DFT results

## LaMoN3 (lanthanum molybdenum nitride) (space group Pna21, No. 33)
DD-RSH-CAM with spin-orbit coupling results
theoretical lowest direct band-to-band transition energy minus band gap in DD-RSH-CAM: 0.00 eV